At the LDA level, an iridium-on-tantalum substitution (Ir$_\text{Ta}$) in D022 Pd$_{3}$Ta [I4/mmm, no. 139] (sublattice concentration 1/9) shows a density of states within about 0.4 eV of the Fermi energy of 0.477 states/eV per atom. According to r²SCAN, YScZnIn [P42/mmc] has a density of states within about 0.4 eV of the Fermi energy of 0.650 states/eV per atom, a polycrystalline shear modulus in the Voigt-Reuss-Hill approximation of 36.14 GPa, an isotropic Young's modulus in the Voigt–Reuss–Hill (VRH) scheme of 92.23 GPa, an elastic modulus C$_{11}$ of 133.6 GPa, an elastic modulus C$_{12}$ of 13.98 GPa and an elastic modulus C$_{13}$ of 58.43 GPa. At the r2SCAN+D3(BJ) level, Ta substituting for Ti in 1T-TiTe2 [P-3m1] (1 in 9) shows a density of states within about 0.4 eV of the Fermi energy of 0.479 states/eV per atom. According to HSE, vanadium aluminum carbide MAX phase has a density of states within about 0.4 eV of the Fermi energy of 0.392 states/eV per atom. At the HSE level, IrSr$_{6}$Ba$_{8}$ [R-3, no. 148] shows a density of states within about 0.4 eV of the Fermi energy of 1.020 states/eV per atom. According to r²SCAN, Cu$_{3}$RhCo$_{2}$Zr$_{3}$Si$_{6}$ [F222, no. 22] has a density of states within about 0.4 eV of the Fermi energy of 0.582 states/eV per atom and an enthalpy of mixing ΔH$_{mix}$ from the I-4m2 end members ZrRhCuSi$_{2}$ and ZrCoCuSi$_{2}$ of 2.944 meV/atom. According to HSE, a sodium-on-zirconium substitution (Na$_\text{Zr}$) in Ru$_{3}$ZrC [Pm-3m, no. 221] (sublattice concentration 1/8) has a density of states within about 0.4 eV of the Fermi energy of 0.237 states/eV per atom. According to HSE, Ti2Sn [I4/mmm] has a density of states within about 0.4 eV of the Fermi energy of 0.723 states/eV per atom. According to mTASK, a neutral vacant carbon site (Va$_\text{C}$) (site 2 of 3) in Al$_{2}$Nb$_{2}$Ti$_{3}$C$_{3}$ [R3m, no. 160] (40-atom host supercell) has a density of states within about 0.4 eV of the Fermi energy of 0.350 states/eV per atom. At the r²SCAN level, a gallium-on-tin substitution (Ga$_\text{Sn}$) (next to 3 Ge and 1 Sn) in Sn$_{5}$SiGe$_{6}$ [P1, no. 1] (sublattice concentration 1/10) shows a density of states within about 0.4 eV of the Fermi energy of 0.148 states/eV per atom. At the rVV10 level, Sn$_{5}$Te$_{7}$ [P-3m1, no. 164] shows a density of states within about 0.4 eV of the Fermi energy of 0.599 states/eV per atom. According to GGA-PBEsol, an aluminum-on-boron substitution (Al$_\text{B}$) in dinickel boride (Ni$_{2}$B) [I4/mcm, no. 140] (Al doping level: 12.5%) has a density of states within about 0.4 eV of the Fermi energy of 0.675 states/eV per atom. According to r²SCAN, In$_{2}$AuLa$_{3}$Mg$_{3}$ [P31m, no. 157] has a density of states within about 0.4 eV of the Fermi energy of 0.799 states/eV per atom. At the HSE level, Mn$_{3}$LaGe$_{2}$ [P6$_{3}$/mmc, no. 194] shows a density of states within about 0.4 eV of the Fermi energy of 0.357 states/eV per atom, a spin polarization near E$_{F}$ of -16.21 % and a largest local spin magnetic moment μ$_{spin}$ of 3.593 μ_B. According to r2SCAN+rVV10, NiFeCaSi$_{2}$ [I-4m2, no. 119] has a density of states within about 0.4 eV of the Fermi energy of 0.483 states/eV per atom. At the vdW-DF2 level, Ta2NbNi3Al6 [Cm] shows a density of states within about 0.4 eV of the Fermi energy of 0.641 states/eV per atom. According to HSE, a neutral vacant boron site (Va$_\text{B}$) in InSrB$_{2}$O$_{6}$ [R-3, no. 148] (40-atom host supercell) has a density of states within about 0.4 eV of the Fermi energy of 0.335 states/eV per atom. According to GGA-PBEsol, AlWO$_{4}$ [Pmmm, no. 47] has a density of states within about 0.4 eV of the Fermi energy of 0.203 states/eV per atom. At the r²SCAN level, a gold-on-nickel substitution (Au$_\text{Ni}$) in Ni$_{2}$Pt$_{2}$FeMn [P1, no. 1] (sublattice concentration 1/8) (remark: doubtful) shows a density of states within about 0.4 eV of the Fermi energy of 0.859 states/eV per atom, a spin polarization near E$_{F}$ of -16.40 %, a net spin magnetisation per cell of 2.463 μ_B and a largest local spin magnetic moment μ$_{spin}$ of 3.908 μ_B. According to optB88-vdW, a neutral vacant yttrium site (Va$_\text{Y}$) in GaY$_{3}$N [Pm-3m, no. 221] (40-atom host supercell) has a density of states within about 0.4 eV of the Fermi energy of 0.385 states/eV per atom. According to TM, an arsenic-on-germanium substitution (As$_\text{Ge}$) in Mn$_{2}$Ge [P6$_{3}$/mmc, no. 194] (As doping level: 16.7%) has a density of states within about 0.4 eV of the Fermi energy of 0.805 states/eV per atom, a spin polarization near E$_{F}$ of -14.26 %, a net spin magnetisation per cell of 23.9 μ_B and a largest local spin magnetic moment μ$_{spin}$ of 2.493 μ_B. According to HISS, a neutral strontium-on-magnesium antisite (Sr$_\text{Mg}$) in Sn$_{2}$Ag$_{2}$Mg$_{2}$Sr [R-3m, no. 166] (28-atom host supercell) has a density of states within about 0.4 eV of the Fermi energy of 0.201 states/eV per atom. According to HSE, TaYN$_{2}$ [P6$_{3}$/mmc, no. 194] has a density of states within about 0.4 eV of the Fermi energy of 0.025 states/eV per atom. At the mBEEF level, an indium-on-nickel substitution (In$_\text{Ni}$) in A15 NiV$_{3}$ (sublattice concentration 1/8) shows a density of states within about 0.4 eV of the Fermi energy of 1.278 states/eV per atom. At the GGA-PBEsol level, a neutral Co vacancy in CoNi2Zn [I4/mmm] (32-atom cell) shows a density of states within about 0.4 eV of the Fermi energy of 1.099 states/eV per atom, a spin polarization near E$_{F}$ of -55.66 %, a net spin magnetisation per cell of 17.04 μ_B and a largest local spin magnetic moment μ$_{spin}$ of 1.646 μ_B. According to r2SCAN+D3(BJ)-ATM, a neutral vacant aluminum site (Va$_\text{Al}$) in AlSc$_{3}$N$_{2}$ [P6$_{3}$/mmc, no. 194] (48-atom host supercell) has a density of states within about 0.4 eV of the Fermi energy of 0.337 states/eV per atom. At the LDA (VWN) level, AuPt$_{4}$ [C2/m, no. 12] shows a density of states within about 0.4 eV of the Fermi energy of 1.274 states/eV per atom. At the r²SCAN level, a neutral iron-on-thallium antisite (Fe$_\text{Tl}$) in Fe$_{3}$Tl$_{2}$S$_{4}$ [C2/m, no. 12] (36-atom host supercell) shows a density of states within about 0.4 eV of the Fermi energy of 0.442 states/eV per atom, a spin polarization near E$_{F}$ of -23.29 %, a net spin magnetisation per cell of 48.95 μ_B and a largest local spin magnetic moment μ$_{spin}$ of 3.411 μ_B. At the r²SCAN level, NiVSi [P3m1, no. 156] shows a density of states within about 0.4 eV of the Fermi energy of 0.571 states/eV per atom, a spin polarization near E$_{F}$ of 3.68 % and a largest local spin magnetic moment μ$_{spin}$ of 1.025 μ_B. According to r²SCAN, a neutral vacant gallium site (Va$_\text{Ga}$) in Ga$_{3}$AuPd$_{2}$Mg$_{3}$ [P-62m, no. 189] (27-atom host supercell) has a density of states within about 0.4 eV of the Fermi energy of 0.325 states/eV per atom. According to AM05, a neutral vacant calcium site (Va$_\text{Ca}$) in AlZn$_{2}$CaSi [I-4m2, no. 119] (25-atom host supercell) has a density of states within about 0.4 eV of the Fermi energy of 0.288 states/eV per atom. At the rev-vdW-DF2 level, a neutral sulfur-on-platinum antisite (S$_\text{Pt}$) (site 4 of 4) in Pt$_{4}$SSe$_{5}$Te$_{2}$ [P1, no. 1] (24-atom host supercell) shows a density of states within about 0.4 eV of the Fermi energy of 0.288 states/eV per atom.